With r²SCAN on HSE06 geometries, we obtain for substitutional C on the Al site complexed with substitutional Zn on the Al site (C_Al–Zn_Al) in corundum (Al2O3) (q = +1, S = 1/2, approximately C1 symmetry) a net spin on all the Al atoms of -0.01 electrons, a net spin on all the C atoms of 0.00 electrons, a net spin on all the O atoms of 0.97 electrons and a net spin on all the Zn atoms of 0.04 electrons.

With PBEsol on HSE06 geometries, we obtain for substitutional Al on the Ga site complexed with substitutional Ca on the Ga site (Al_Ga–Ca_Ga) in wurtzite GaN (P63mc) (spin-1 center in the +1 charge state, symmetry close to C1) a net spin on all the Al atoms of 0.00 electrons, a net spin on all the Ca atoms of 0.06 electrons, a net spin on all the Ga atoms of 0.00 electrons and a net spin on all the N atoms of 1.94 electrons.

Calculations on substitutional B on the Al site complexed with substitutional Ca on the Al site (B_Al–Ca_Al) in wurtzite AlN (net charge 0, electron spin 1/2, roughly Cs local symmetry) with HSE06 hybrid DFT yield a net spin on all the Al atoms of 0.01 electrons, a net spin on all the B atoms of 0.00 electrons, a net spin on all the Ca atoms of 0.00 electrons and a net spin on all the N atoms of 0.99 electrons.

With r²SCAN on HSE06 geometries, we obtain for substitutional Al on the Hf site complexed with substitutional W on the Hf site (Al_Hf–W_Hf) in HfZrO4 (Pc) (polar orthorhombic, layer-by-layer Hf/Zr ordering on (001), defect charge -2, total spin 3/2, defect point group ≈ C1) a net spin on all the Al atoms of 0.00 electrons, a net spin on all the Hf atoms of 0.04 electrons, a net spin on all the O atoms of 0.65 electrons, a net spin on all the W atoms of 2.15 electrons and a net spin on all the Zr atoms of 0.16 electrons.

With r²SCAN on HSE06 geometries, we obtain for substitutional Al on the Si site complexed with substitutional Zr on the Si site (Al_Si–Zr_Si) in quartz (SiO2) (P3221) (q = 0, S = 1/2, approximately C1 symmetry) (remark: HSE06, which gave the structure, may spread the hole too far) a net spin on all the Al atoms of -0.01 electrons, a net spin on all the O atoms of 1.02 electrons, a net spin on all the Si atoms of 0.00 electrons and a net spin on all the Zr atoms of -0.01 electrons.

Calculations on substitutional Al on the Si site complexed with an O-on-N antisite defect (Al_Si–O_N) in sinoite (Si2N2O) (q = +1, S = 1/2, approximately C1 symmetry) with HSE06 hybrid DFT yield a net spin on all the Al atoms of -0.01 electrons, a net spin on all the N atoms of 0.94 electrons, a net spin on all the O atoms of 0.08 electrons and a net spin on all the Si atoms of -0.01 electrons.

With r²SCAN on HSE06 geometries, we obtain for a substitutional Al impurity complexed with a substitutional S impurity (Al_Ge–S_Ge) in diamond-cubic Ge (expt. lattice, charge state 0, total spin 1/2, point group ≈ C3v) (remark: the cell is far too small for this state; sensitive to the k-mesh) a net spin on all the Al atoms of 0.01 electrons, a net spin on all the Ge atoms of 0.93 electrons and a net spin on all the S atoms of 0.06 electrons.

Calculations on substitutional Al on the Hf site complexed with substitutional Si on the Hf site (Al_Hf–Si_Hf) in baddeleyite-type HfO2 (q = 0, S = 1/2, approximately C1 symmetry) with PBEsol on HSE06 geometries (remark: a lower, rearranged state exists) yield a net spin on all the Al atoms of 0.00 electrons, a net spin on all the Hf atoms of -0.01 electrons, a net spin on all the O atoms of 1.01 electrons and a net spin on all the Si atoms of 0.00 electrons.